Calculated properties

Crystal, Space group, Case, Method, Result
Mn2NbSi, Fm-3m, "j: 0.95, double counting: fixed, bands: pbesol, kelvin: 600", "PBEsol+DMFT at 600 K with J = 0.95 eV and a fixed double counting, paramagnetic", DMFT spectral gap in the paramagnetic state 0.0 eV; mass renormalisation factor within DMFT 3.60; Sommerfeld constant per formula unit calculated within DMFT 41.2 mJ/(mol K²); largest PM-state long-lived site magnetic moment along one axis calculated with DMFT 1.70 μ_B; maximum DMFT instantaneous local moment √⟨m_z²⟩ 2.63 μ_B
Fe2CuBe2Al, P4/mmm, "double counting: fixed, bands: r2scan, kelvin: 600", "r2SCAN+DMFT at 600 K with a fixed double counting, paramagnetic", DMFT spectral gap in the paramagnetic state 0.0 eV; largest PM-state long-lived site magnetic moment along one axis calculated with DMFT 1.34 μ_B; maximum DMFT instantaneous local moment √⟨m_z²⟩ 2.02 μ_B
Ti2V2C7S8, P3, "j: 0.2, double counting: fixed, bands: r2scan, kelvin: 600", "r2SCAN+DMFT at 600 K with J = 0.2 eV and a fixed double counting, paramagnetic", DMFT spectral gap in the paramagnetic state 0.0 eV; mass renormalisation factor within DMFT 1.27; Sommerfeld constant per formula unit calculated within DMFT 25.3 mJ/(mol K²); largest PM-state long-lived site magnetic moment along one axis calculated with DMFT 0.30 μ_B; maximum DMFT instantaneous local moment √⟨m_z²⟩ 1.63 μ_B
V4CP2, P-62m, -, "PBEsol+DMFT at 600 K with a fixed double counting, paramagnetic", DMFT spectral gap in the paramagnetic state 0.0 eV; mass renormalisation factor within DMFT 1.26; Sommerfeld constant per formula unit calculated within DMFT 14.6 mJ/(mol K²); maximum DMFT instantaneous local moment √⟨m_z²⟩ 1.84 μ_B; largest PM-state long-lived site magnetic moment along one axis calculated with DMFT 0.25 μ_B
MgNb4FeGa18, Cmmm, "double counting: fixed, bands: r2scan, kelvin: 600", "r2SCAN+DMFT at 600 K with a fixed double counting, paramagnetic", DMFT spectral gap in the paramagnetic state 0.0 eV; largest PM-state long-lived site magnetic moment along one axis calculated with DMFT 1.70 μ_B; maximum DMFT instantaneous local moment √⟨m_z²⟩ 2.29 μ_B
V2Mn2C3, R-3m, "double counting: fixed, bands: r2scan, kelvin: 600", "r2SCAN+DMFT at 600 K with a fixed double counting, paramagnetic", DMFT spectral gap in the paramagnetic state 0.0 eV; largest PM-state long-lived site magnetic moment along one axis calculated with DMFT 1.07 μ_B; maximum DMFT instantaneous local moment √⟨m_z²⟩ 2.22 μ_B
Hf2ZrNi9, R-3m, "double counting: fixed, bands: pbesol, kelvin: 600", "PBEsol+DMFT at 600 K with a fixed double counting, paramagnetic", DMFT spectral gap in the paramagnetic state 0.0 eV; mass renormalisation factor within DMFT 1.25; Sommerfeld constant per formula unit calculated within DMFT 11.6 mJ/(mol K²); largest PM-state long-lived site magnetic moment along one axis calculated with DMFT 0.04 μ_B; maximum DMFT instantaneous local moment √⟨m_z²⟩ 1.02 μ_B
Cr5Co3P4, Pm, "double counting: fixed, bands: r2scan, kelvin: 600", "r2SCAN+DMFT at 600 K with a fixed double counting, paramagnetic", DMFT spectral gap in the paramagnetic state 0.0 eV; long-time local moment from DMFT 1.96 μ_B; DMFT instantaneous local magnetic moment 2.69 μ_B
ScMoCrMn3, P63mc, "double counting: fixed, bands: r2scan, kelvin: 600", "r2SCAN+DMFT at 600 K with a fixed double counting, paramagnetic", DMFT spectral gap in the paramagnetic state 0.0 eV; largest PM-state long-lived site magnetic moment along one axis calculated with DMFT 0.84 μ_B; maximum DMFT instantaneous local moment √⟨m_z²⟩ 2.26 μ_B
γ′-TiNi3, -, "double counting: fixed, bands: r2scan, kelvin: 600", "r2SCAN+DMFT at 600 K with a fixed double counting, paramagnetic", DMFT spectral gap in the paramagnetic state 0.0 eV; mass renormalisation factor within DMFT 1.15
NiPd3Au7, Cm, "double counting: fixed, bands: r2scan, kelvin: 600", "r2SCAN+DMFT at 600 K with a fixed double counting, paramagnetic", DMFT spectral gap in the paramagnetic state 0.0 eV; largest PM-state long-lived site magnetic moment along one axis calculated with DMFT 0.60 μ_B; maximum DMFT instantaneous local moment √⟨m_z²⟩ 1.00 μ_B
Ti4Cu2O, Fd-3m, -, "PBEsol+DMFT at 600 K with a fixed double counting, paramagnetic", DMFT spectral gap in the paramagnetic state 0.0 eV; mass renormalisation factor within DMFT 1.50; Sommerfeld constant per formula unit calculated within DMFT 38.0 mJ/(mol K²); DMFT instantaneous local magnetic moment 1.68 μ_B; long-time local moment from DMFT 0.41 μ_B
Heusler Fe2TiAl, -, "double counting: fixed, bands: pbesol, kelvin: 600", "PBEsol+DMFT at 600 K with a fixed double counting, paramagnetic", DMFT spectral gap in the paramagnetic state 0.0 eV; mass renormalisation factor within DMFT 1.52; Sommerfeld constant per formula unit calculated within DMFT 20.5 mJ/(mol K²); largest PM-state long-lived site magnetic moment along one axis calculated with DMFT 0.44 μ_B; maximum DMFT instantaneous local moment √⟨m_z²⟩ 1.73 μ_B
Fe3H, P4/nmm, "double counting: fixed, kelvin: 600", "PBEsol+DMFT at 600 K with a fixed double counting, paramagnetic", DMFT spectral gap in the paramagnetic state 0.0 eV; largest PM-state long-lived site magnetic moment along one axis calculated with DMFT 1.90 μ_B; maximum DMFT instantaneous local moment √⟨m_z²⟩ 2.40 μ_B
Mn3NiSi4, P21, "double counting: fixed, bands: pbesol, kelvin: 600", "PBEsol+DMFT at 600 K with a fixed double counting, paramagnetic", DMFT spectral gap in the paramagnetic state 0.0 eV; mass renormalisation factor within DMFT 1.86; Sommerfeld constant per formula unit calculated within DMFT 37.5 mJ/(mol K²); largest PM-state long-lived site magnetic moment along one axis calculated with DMFT 0.82 μ_B; maximum DMFT instantaneous local moment √⟨m_z²⟩ 2.04 μ_B
TaNb7Mn16Sn8, Fm-3m, "double counting: fixed, bands: r2scan, kelvin: 600", "r2SCAN+DMFT at 600 K with a fixed double counting, paramagnetic", DMFT spectral gap in the paramagnetic state 0.0 eV; largest PM-state long-lived site magnetic moment along one axis calculated with DMFT 0.98 μ_B; maximum DMFT instantaneous local moment √⟨m_z²⟩ 2.22 μ_B